Calculated properties

Task: estimate the DFT-r2SCAN result for YMg2Ga (space group P4/mmm).
Answer: mean Bader atomic volume of yttrium 18.7 Å^3, mean Bader atomic volume of magnesium 15.6 Å^3 and mean Bader atomic volume of gallium 39.3 Å^3

Q: What does r²SCAN+U give for Mn2ZrO6 (space group C2/m)?
A: The ratio of bulk modulus to shear modulus is 2.01, the longitudinal sound velocity is 8.06 km s⁻¹, the transverse speed of sound is 4.41 km s⁻¹, the mean sound speed is 4.92 km s⁻¹, the Debye characteristic temperature is 661 K and the minimum lattice thermal conductivity κ_min is 1.9 W/m·K.